compound & space group & case & theory & result \\
\hline
Hf2Se6Sn & Immm, orthorhombic & at 4 GPa & GGA-PBE & density of states within about 0.2 eV of the Fermi level 0.401 states/eV per atom \\
C6NbSi5 & P3m1, trigonal & - & PET-OMat-S (machine-learned potential) & volume 11.1 Å³ per atom \\